crystal, symmetry, case, functional, result
GaIn6Mg2, Immm, -, MS-PBEl, mean density of states in a window of roughly ±0.4 eV centred on E_F 0.408 states/eV per atom
GdFeO3-type lanthanum titanium trioxide, -, "Pt_Ti defect, 1 out of 8", vdW-DF-cx, mean density of states in a window of roughly ±0.4 eV centred on E_F 0.453 states/eV per atom
Sc2NiIn, P4/mmm, "neutral In vacancy, 32-atom cell", DFT-PBEsol, mean density of states in a window of roughly ±0.4 eV centred on E_F 0.750 states/eV per atom
Sc5SiSe4S, C2/m, -, DFT (r2SCAN), "mean density of states in a window of roughly ±0.4 eV centred on E_F 0.240 states/eV per atom; E_mix (ref. Sc5SiSe5 and Sc5SiS5, both C2/m) 4.301 meV atom⁻¹"
MnAl6, Cmcm, "Ag substituting for Mn, 1 in 6", rMS-RPBEl, mean density of states in a window of roughly ±0.4 eV centred on E_F 0.318 states/eV per atom
Sn3Te2S2, P-1, "Se_Te defect, 1 out of 10", HSE12s, mean density of states in a window of roughly ±0.4 eV centred on E_F 0.308 states/eV per atom
IrMg6, Cmcm, "C_i (q = 0) defect, calculated in a cell of 42 atoms", HISS, mean density of states in a window of roughly ±0.4 eV centred on E_F 0.344 states/eV per atom
Zn3RhIr2Y3, P-62m, "Pd_Ir defect, with 16.7% palladium", DFT (LDA), mean density of states in a window of roughly ±0.4 eV centred on E_F 0.523 states/eV per atom